First-principles data

## matlockite-type PbBrF
HSE06+D3 results
E_form: -1.7 eV per atom

## ZnCuAgCl4 [Cmcm, orthorhombic]
DFT (r2SCAN) results
E_form: -0.9 eV per atom

## CrHg2O5 [P-1, triclinic]
DFT (r2SCAN) results
E_form: -1.1 eV per atom

## KPrTe2 [R-3m], Sb on Te's site
r²SCAN+rVV10, against HSE06's band edges results
remark: 4f levels left out
depth of the deepest CTL from the closest band edge: 0.71 eV
acceptor ionization energy of the dopant: 0.71 eV